DFT results

α-cristobalite germania, silver incorporated on the germanium sublattice (Ag_Ge), sublattice concentration 1/8 / TM / net spin magnetic moment per cell 1 μB / largest local magnetic moment (spin contribution) 0.183 μB
RuSc₆P₂ in P6̄2m, (101̄0) facet, 6.2 Å thin film / DFT (LDA) / density of states N(E) averaged over approximately E_F ± 0.2 eV 1.264 states/eV per atom